| Compound | Symmetry | Functional | a [Å] | c [Å] | Mass per unit volume [g cm⁻³] | avg. NN distance rNN [Å] | Minimum nearest-neighbour distance [Å] |
|---|---|---|---|---|---|---|---|
| tetragonal Zr4AuGa | #124 | r²SCAN | 6.786 | 5.414 | 8.413 | 2.821 | 2.707 |